DFT results

vdW-DF-cx run on CuIr4La2Si3 in No. 115, neutral iridium vacancy (site 2 of 3), 30-atom cell finished: DOS within ~0.4 eV of EF = 0.525 states/eV per atom
DFT-HSE06 run on Nb4TaHfN6 in No. 187, carbon-on-nitrogen substitution (next to 3 Nb and 3 Ta), 1 in 24 finished: DOS within ~0.4 eV of EF = 0.204 states/eV per atom
HISS run on Zn5AuNi6 in No. 10 finished: DOS within ~0.4 eV of EF = 0.221 states/eV per atom
DFT-r2SCAN run on CrPtPd6 in P4/mmm, neutral Pd vacancy (site 1 of 2), 32-atom cell finished: DOS within ~0.4 eV of EF = 1.218 states/eV per atom, spin polarization ratio near the Fermi energy = 37.63 %, highest spin magnetic moment among all atomic sites = 3.519 Bohr magnetons
DFT-PBEsol run on AgBa2 in No. 157 finished: DOS within ~0.4 eV of EF = 1.145 states/eV per atom
SOGGA run on CuTe2Se2 in No. 2 finished: DOS within ~0.4 eV of EF = 0.408 states/eV per atom
HLE17 run on InAg2Au in No. 139 finished: DOS within ~0.4 eV of EF = 0.294 states/eV per atom
DFT-PBEsol run on AuCo2Se4 in No. 141, neutral interstitial boron, 28-atom cell finished: DOS within ~0.4 eV of EF = 0.414 states/eV per atom
optB88-vdW run on Cr5V3 in No. 65 finished: DOS within ~0.4 eV of EF = 0.763 states/eV per atom
DFT-HSE06 run on AlNi3Co3Nb in No. 38 finished: DOS within ~0.4 eV of EF = 0.357 states/eV per atom, spin polarization ratio near the Fermi energy = -17.93 %, highest spin magnetic moment among all atomic sites = 1.780 Bohr magnetons
DFT-PBEsol run on InPd2S3 in No. 164, phosphorus-on-sulfur substitution, 1 in 18 finished: DOS within ~0.4 eV of EF = 0.368 states/eV per atom
DFT (LDA) run on BaPtGaSn2 in I4mm, Sb substituting for Sn, 25% Sb finished: DOS within ~0.4 eV of EF = 0.332 states/eV per atom
DFT-r2SCAN run on GaY6Te5 in No. 12, neutral yttrium vacancy (site 2 of 2), 36-atom cell finished: DOS within ~0.4 eV of EF = 0.368 states/eV per atom
AM05 run on Nb5Si3 in P63/mcm finished: DOS within ~0.4 eV of EF = 0.716 states/eV per atom
DFT-HSE06 run on Ca2La4As3N2 in I4/mmm, neutral As-on-N antisite, 33-atom cell finished: DOS within ~0.4 eV of EF = 0.197 states/eV per atom
N12 run on Sc5AsSe4 in No. 71 finished: DOS within ~0.4 eV of EF = 0.597 states/eV per atom
r2SCAN+rVV10 run on Zn3Ta in No. 194, manganese-on-tantalum substitution (site 2 of 2), 1 in 12 finished: DOS within ~0.4 eV of EF = 0.333 states/eV per atom, spin polarization ratio near the Fermi energy = 4.75 %, net μ_spin per cell = 2.498 Bohr magnetons, highest spin magnetic moment among all atomic sites = 3.512 Bohr magnetons
mBEEF run on AgRhMg5 in No. 123, neutral rhodium vacancy, 28-atom cell finished: DOS within ~0.4 eV of EF = 0.415 states/eV per atom
DFT-HSE06 run on In3Pd2 in No. 164, niobium-on-palladium substitution, 1 in 12 finished: DOS within ~0.4 eV of EF = 0.292 states/eV per atom
DFT-r2SCAN run on NbTi5CN5 in No. 156, neutral titanium vacancy (site 5 of 5), 48-atom cell finished: DOS within ~0.4 eV of EF = 0.341 states/eV per atom
DFT-PBEsol run on Ti4As3 in No. 220, neutral titanium self-interstitial, 28-atom cell finished: DOS within ~0.4 eV of EF = 0.721 states/eV per atom
MS1 run on K3TiNb2O9 in P-3m1, neutral K vacancy (site 2 of 2), 30-atom cell finished: DOS within ~0.4 eV of EF = 0.452 states/eV per atom
optPBE-vdW run on Co7Ti4Ge6 in No. 229, tantalum-on-titanium substitution, 1 in 8 finished: DOS within ~0.4 eV of EF = 0.819 states/eV per atom
HSE03 run on CaCuAs in I41md, neutral As-on-Cu antisite, 30-atom cell finished: DOS within ~0.4 eV of EF = 0.137 states/eV per atom